Crystal & Space group & Method & Result \\
\hline
Heusler Rh2MnSn & Fm-3m & r2SCAN+D3 & spin moment of Rh 0.52 μB; spin moment of Mn 3.99 μB \\
cubic RhHf & Pm-3m & HSE06+D3 & spin moment of Rh 0.29 μB \\
full-Heusler MnRh2Ge & - & vdW-DF2 & spin moment of Rh 0.00 μB; spin moment of Mn 3.63 μB \\